First-principles data

## an O vacancy near the interface of amorphous ZrO2 on amorphous Al2O3, 5.4 Å into the amorphous ZrO2 from interface 1, total charge 0, reaction: the O vacancy + H2 → 2 H on its cations
HSE06 results
remark: one path at one site in one model; the H2 is bound to the site; not checked against measurements
relative energy of the final state (zero: separated neutral site and H2 gas molecule): -1.50 eV

## an O vacancy near the interface of orthorhombic Hf0.5Zr0.5O2(100) on amorphous Al2O3, 5.9 Å into the orthorhombic Hf0.5Zr0.5O2 from interface 1, total charge 0, reaction: among the atoms of the O vacancy + H2, a step that breaks Zr-H and Hf-H and forms Hf-H
r2SCAN+rVV10 results
remark: one path at one site in one model; not checked against measurements
relative energy of the final state (zero: separated neutral site and H2 gas molecule): -1.30 eV